formula & functional & sheet resistance [Ω/sq] & active surface doping concentration [10¹⁹ cm⁻³] \\
\hline
28.5 nm of Si with 3.1×10¹⁹ cm⁻³ P on 2×10¹⁷ cm⁻³ B, after 0.028 s at 1250 °C & VASP (r2SCAN) with the Fermi model & 825 & 3.05 \\
junction in Si obtained by diffusing P for 0.02 s at 1250 °C from a 35 nm surface layer at 1×10²¹ cm⁻³ into a substrate with 1×10¹⁸ cm⁻³ In & VASP (LDA) & 102 & 44.4 \\